Computed values

PBEsol run on MgMnBr6 [P-1] (remark: doubtful: it relaxed to a cell whose proportions differ from the given one's by over 8%) finished: computed band gap = 0.52 eV
HSE06 run on Ti2Rh3Cu, (10-10) film, about 7 Å thick ({211} on the underlying cubic axes), with Ag for the outermost Cu finished: computed band gap = 0.00 eV
TM run on Sr2MgBi2 [Cmc21] finished: computed band gap = 0.62 eV
SCAN+rVV10 run on Hf2Zr7 [P-62m] finished: computed band gap = 0.00 eV
HSE06 run on (010)-oriented Al₃Ga₂As₄Sb surface [Imm2], thickness t = 6.1 Å finished: computed band gap = 0.49 eV
sX-LDA run on NdNaSe₂ [R3̄m] finished: computed band gap = 2.43 eV
r2SCAN run on (001)-oriented Mo₂Ge₃ surface [C2/m], thickness t = 8.0 Å finished: computed band gap = 0.00 eV
HSE12+SOC run on Al₂In₃NP₄ [Cm] finished: computed band gap = 1.54 eV
HSEsol run on MnHf₃Sc₃TeSe [P6̄] finished: computed band gap = 0.00 eV
PBEsol+SOC run on AlFe₄VSi₂ [R3̄m] finished: computed band gap = 0.28 eV
HSE12s run on ZrCoC [P-62m], (10-10) surface, 10.3 Å film finished: computed band gap = 0.00 eV
HISS run on Cd2SnSiP4 [I-4] finished: computed band gap = 2.39 eV